Simulation summary

| Crystal | Symmetry | Theory | Volume [Å³ per atom] |
|---|---|---|---|
| SnPbS2 | P4/mmm | SevenNet-l3i5 (machine-learned potential) | 26.0 |
| B20 CoSi | P213 | SevenNet-l3i5+D3(BJ) (machine-learned potential) | 10.5 |
| ordered AlP₀.₅As₀.₅ | Pmn2₁ | PET-OMat-S (machine-learned potential) | 22.1 |
| ordered In₀.₂₅Al₀.₇₅P | I4̄2m | PBE | 22.3 |